DFT results

With r2SCAN meta-GGA, we obtain for the recoil ejection of GeF from the surface of fluorinated rutile GeO2(110), with 5.6 terminal F and 5.6 bridging F per nm² (kick along the outward normal to the group GeF as a whole with ligands that it shared with its neighbours, which has 4 Ge-O, 1 Ge-F and 1 F-Ge bonds to the surface and whose Ge lies 1.96 Å below the highest atom, 1.07 nm² cell at 0 K) (remark: on a coarse k-mesh that may miss the band edges) a calculated slab band gap before the recoil of 2.69 eV.